When Ni$_{3}$SnN (space group No. 221) ((111) in-plane biaxial strain of -1.5%) is calculated with MACE-MPA-0 (machine-learned potential), the energy relative to the unstrained structure is 2.774 meV per atom and the average of the two in-plane principal stresses (tension taken as positive) is -2.620 GPa.
When In$_{2}$AlNAs$_{2}$ (space group No. 119) ((001) in-plane biaxial strain of +0.5%) is calculated with DFT (PBEsol), the energy relative to the unstrained structure is 0.319 meV per atom and the average of the two in-plane principal stresses (tension taken as positive) is 0.510 GPa.
We ran SevenNet-0+D3(BJ) (machine-learned potential) on SiO2 (space group C2) (-2.4% biaxial strain in the (010) plane) and found that its energy relative to the unstrained structure is 3.983 meV per atom and its average of the two in-plane principal stresses (tension taken as positive) is -1.802 GPa.
We ran r2SCAN meta-GGA on SrAg$_{2}$Ga (space group No. 166) (+1.6% axial strain along [1$\bar{1}$00] at fixed cross-section) (remark: doubtful) and found that its energy relative to the unstrained structure is 1.827 meV per atom.
We ran r2SCAN meta-GGA on BaAl2O4 (space group P6322) (+1.8% shear strain between [1-100] and [0001]) and found that its energy relative to the unstrained structure is 0.422 meV per atom and its shear stress σ$_{s}$ is 0.523 GPa.
When ordered AlSb$_{0.6}$As$_{0.4}$ (space group No. 8) ((001) in-plane biaxial strain of +2.25%) is calculated with BEEF-vdW, the energy relative to the unstrained structure is 8.470 meV per atom and the average of the two in-plane principal stresses (tension taken as positive) is 2.141 GPa.
We ran PET-MAD-S 1.6 (machine-learned potential) on ordered Ta$_{5}$Mo$_{0.5}$W$_{0.5}$ (space group No. 12) ((001) in-plane biaxial strain of -1.5%) and found that its energy relative to the unstrained structure is 5.238 meV per atom and its average of the two in-plane principal stresses (tension taken as positive) is -3.181 GPa.
We ran PET-MAD-S 1.6+D3(BJ) (machine-learned potential) on AlN (space group No. 136) (+2% equibiaxial strain in (110), other strain components zero) and found that its energy relative to the unstrained structure is 12.41 meV per atom and its average of the two in-plane principal stresses (tension taken as positive) is 8.942 GPa.